DFT results

ωB97M-V/C-PCM//B3LYP-D4 run on the aqueous cleavage of the Si-Ge bond of SiF3-GeH3 (a cluster model of SiGe) by HF, 3 further explicit waters, etchant at 1 mol/L, associative path (remark: this method missed its lab check; a lower path may exist; ωB97M-V's barriers for Ge and SiGe are far above those from measured etch rates) finished: Gibbs energy barrier at 25 °C (largest rise from the reactants or any minimum reached first) = 95.6 kJ/mol, log10 of the Eyring rate per bond in s⁻¹ (25 °C, 1 mol/L of etchant) = -4.0
ωB97M-V/SMD//B3LYP-D4 run on Ge-Ge oxidation in Ge(SiH₃)₂(OH)-GeH₃ (SiGe model cluster) by H₂O₂(aq), oxidation in a single elementary step, 1 molar etchant, 3 more waters included explicitly (remark: this method missed its lab check; B3LYP-D4 and ωB97M-V disagree, so the saddle may be misplaced; probably too high, as this functional overestimates saddles with a long O-O bond; ωB97M-V's barriers for Ge and SiGe are far above those from measured etch rates) finished: Gibbs energy barrier at 25 °C (largest rise from the reactants or any minimum reached first) = 163.4 kJ/mol, log10 of the Eyring rate per bond in s⁻¹ (25 °C, 1 mol/L of etchant) = -15.8, log10 of the second-order Eyring rate constant per bond in L mol⁻¹ s⁻¹ (25 °C, dilute limit) = -15.8
RPBE//rev-vdW-DF2 run on CH₃CH₂CH₂CH₂* dissociation into CH₃CH₂CH₂CH* and H* on the Si-terminated C49-TiSi₂(021) surface (a < c < b) (remark: not checked against measurements) finished: reaction energy (each species adsorbed separately) = 0.49 eV
optB88-vdW//rev-vdW-DF2 run on reaction H2* → 2 H* on Ru(0001) precovered with 1.3 dmpd per nm², 1.59 nm² cell, dmpd: 2,4-dimethylpentadienyl (remark: the same calculation in rev-vdW-DF2 missed its lab check on clean surfaces' barriers) finished: activation barrier from the adsorbed reactant = 0.17 eV, reverse activation barrier from the separately adsorbed products = 0.71 eV, energy of the transition state relative to the gas-phase reactant = -0.30 eV
PBEsol + spin-orbit coupling + a Boltzmann-Landauer line model run on polycrystalline IrAl (CsCl prototype) BEOL interconnect line with a 1 nm non-conducting liner, trench twice as deep as wide, 295 K, diffuse walls, no grain boundaries (remark: not checked against measurements; some of the line model's inputs missed their lab checks; the functionals differ widely on the bulk resistivity) finished: resistance per length (12 nm wide trench) = 1060 Ω/μm
B2GP-PLYP-D3(BJ)//ωB97X-D3(BJ) run on gas-phase dissociative ionization e⁻ + HfCp2F → HfCpF⁺ + Cp + 2 e⁻ (remark: not checked against measurements) finished: thermochemical threshold energy at 0 K = 11.11 eV
r2SCAN+rVV10 run on ZnMe2 adsorbed on α-cristobalite SiO2(101) with 2.4 OSiMe3 and 2.4 OH per nm², molecular adsorption, coverage 0.61 nm⁻² (remark: distant slab atoms move, so it may depend on the cell's size; one of several forms of this termination) finished: shortest bond from adsorbate Zn to surface O = 2.48 Å, largest change in Zn-C bond length on adsorption = 0.016 Å
rev-vdW-DF2//r2SCAN+rVV10 run on Mo(110) (clean surface), reaction C5H13O2Si* → C3H7* + C2H6O2Si* at a full inhibitor layer of trimethoxy(propyl)silane (bound by Si(nPr)(OMe)3 → SiC5H13O2* + CH2O* + ½ H2; 2.0 per nm²), 1.54 nm² supercell (remark: r2SCAN+rVV10 missed its lab check on layers' densities and losses; other bonds change too; the products may lie far above their lowest places) finished: reaction energy (to the adsorbed products) = 0.32 eV
DFT (r2SCAN) run on 4H-SiC, F interstitial neighboring P replacing C, ground-state configuration in each charge state (remark: not checked against measurements) finished: relaxation volume (charge 0) = 20.1 Å³, slope of the formation energy with tensile biaxial strain in the (001) plane (charge 0) = -507 meV/%, slope of the formation energy with tensile strain under uniaxial stress along [100] (charge 0, minimum over orientations) = -208 meV/%, slope of the formation energy with tensile strain under uniaxial stress along [100] (charge 0, maximum over orientations) = -192 meV/%
rev-vdW-DF2 run on surface reaction Si₂H₆* → SiH₃SiH₂* + H* on the Ni-terminated δ-Ni₂Si(100) surface (axes b < a < c) (remark: not checked against measurements; a bond is so stretched that an adsorbate may be little more than its pieces) finished: reaction energy (each species adsorbed separately) = -0.13 eV
RPBE//r2SCAN+rVV10 run on surface-fluorinated bixbyite In₂O₃(111) (F coverage: 3.4 atoms/nm²), reaction In* + 3 F* + 2 SiCl4(g) → In vacancy + InFCl2(g) + 2 SiFCl3(g) at a top In atom (originally bonded to 3 O and 3 F), 1.78 nm² surface cell (remark: r2SCAN+rVV10 missed its lab check on which materials etch) finished: overall reaction energy per atom removed = 1.80 eV
DFT (r2SCAN) run on Al surface vacancy on Al₄Ca(101) (I4/mmm, Al-terminated), unreconstructed surface, lowest-energy termination (remark: not checked against measurements; this ideal face wouldn't be stable in equilibrium) finished: Vineyard attempt frequency (across [010]) = 34 THz, magnitude of the saddle's imaginary frequency (across [010]) = 3.1 THz
DD-PBE0 run on a-InGaZnO (In:Ga:Zn = 3:1:2) with one O atom replaced by F, for EF at the conduction band minimum and ½F₂ and ½O₂ reservoirs, at the oxygen site formerly bound to zinc at 1.96 and 2.05 Å and indium at 2.11 and 2.31 Å (remark: a learned potential made the glass; not checked against measurements; one site in one model) finished: formation energy (charge +1) = -1.10 eV, formation energy (charge -1) = 0.11 eV
harmonic transition-state theory on optB88-vdW//rev-vdW-DF2 run on CH₃NH₂(ads) → CH₃NH(ads) + H(ads) on Si-terminated CoSi₂(111) (remark: the same calculation in rev-vdW-DF2 missed its lab check on barriers) finished: log10 of the forward rate constant in s⁻¹ (200 °C) = 4.8, log10 of the forward rate constant in s⁻¹ (300 °C) = 6.2, log10 of the forward rate constant in s⁻¹ (400 °C) = 7.2, log10 of the backward rate constant in s⁻¹ (300 °C, per site at unit coverages) = 4.1, log10 of the reaction probability per collision from the gas (300 °C) = -1.0
r2SCAN+rVV10 run on Si(100)-(2×1), with one F on each dimer atom, etch step F2(g) → F (on a further Si and a further Si) + F (on a further Si), with the surface's Si-Si parted (the first reaction of F2 near the Si-O back bond of (*O)2(*SiF)SiF; O inserted in two of its back bonds), 1.18 nm² cell finished: change in the cell's outward dipole (with the products adsorbed, from the surface before the step) = 0.06 e Å
HISS run on O vacancy near the amorphous-Al₂O₃/bixbyite-In₂O₃(001) interface, 5.1 Å into the amorphous Al2O3 from interface 2, total charge +1, reaction: H in the O vacancy → the vacancy + H on a nearby anion (remark: one path at one site in one model; not checked against measurements) finished: forward barrier = 2.69 eV
RPBE run on RhSi (Pnma), Co on Rh's site (remark: it's magnetic in only some functionals) finished: local magnetic moment of the Co defect atom along the cell's = 0.00 μB
DFT (r2SCAN) run on amorphous phase of In-Ga-Zn-O with 2:1:1 cation stoichiometry, In atom (bonded to 6 O at 2.09 to 2.32 Å), pristine, quenched model 6 (remark: such values missed their lab check, which had only other elements; a learned potential made the glass) finished: quadrupole coupling C_Q of ¹¹⁵In = 239 MHz, field-gradient asymmetry η = 0.12
ωB97M-V/SMD//B3LYP-D4 run on first TS in the Si-O bond-breaking reaction of H₂PO₄⁻(aq) with the SiO₂ model cluster Si(OH)₃-OSiH₃, 3 further explicit waters, etchant at 1 mol/L, associative path; at this point: Si-O forms finished: Si-O Wiberg bond order (bond to the leaving group) = 0.62, intrinsic atomic orbital charge on the central Si = 1.88 e, intrinsic atomic orbital charge on the leaving O = -1.04 e, Si-O Wiberg bond order (forming bond) = 0.26
rev-vdW-DF2//r2SCAN+rVV10 run on hydroxylated β-Ga2O3(010), with 5.8 terminal OH and 5.8 bridging OH per nm², after replacing 5.8 OH per nm² by F, reaction OH(surface) + HF(g) → F(surface) + H2O(g), 1.37 nm² cell (remark: not checked against measurements) finished: mean reaction energy (from zero up to this coverage) = -0.26 eV, mean reaction energy (from 2.9 per nm² up to this coverage) = -0.15 eV
LAK on r2SCAN geometries run on amorphous In-Ga-Zn oxide (In:Ga:Zn = 5:1:3), O atom (bonded to 3 In and 1 Zn; 3.97 Å from the defect) at interstitial H (charge -1; as H on metal; nearest metals Zn at 1.7 Å, In at 1.9 Å, In at 2.9 Å, Zn at 3.1 Å and In at 3.5 Å) (remark: such values missed their lab check; a learned potential made the glass; usually not the lowest form at this charge; includes a lasting rearrangement of the glass) finished: quadrupole coupling C_Q of ¹⁷O = 2.61 MHz
DFT (PBEsol) run on wurtzite Al₀.₈₃Sc₀.₁₇N with 16.7% Gd on the cation sublattice, zero stress, one Al₃₂Sc₈Gd₈N₄₈ special quasirandom structure (SQS), single-domain (remark: not checked against measurements) finished: piezoelectric constant e33 = 2.20 C/m², piezoelectric constant e31 = -0.70 C/m², piezoelectric constant e15 = -0.36 C/m², piezoelectric constant e31,f of a clamped film = -1.97 C/m²
r2SCAN molecular dynamics run on GaAs (F-43m), recoiling As atom, bonded to 4 Ga, 144-atom cell at 0 K, kicked about 3° off [111], 68° from pointing at a bonded neighbour, on a line that passes 2.1 Å from the Ga atom 4.2 Å ahead, one trajectory after a recoil of 11.9 eV finished: number of vacant As sites left = 1, number of vacant Ga sites left = 0.00, number of atoms left out of place (interstitial, shifted or on another element's site) = 2, number of atoms that took a like atom's site = 0.00, final distance of the struck atom from its site = 4.2 Å
rev-vdW-DF2 run on N/Ti-terminated TiN(100) with an adlayer of F atoms, surface cell area 1.07 nm² (remark: the surface itself rearranges; may be far too high, as forms that rebuild the surface were set aside) finished: work function (17.7 per nm²) = 7.28 eV, mean Bader charge per adsorbate (17.7 per nm²) = -0.60 e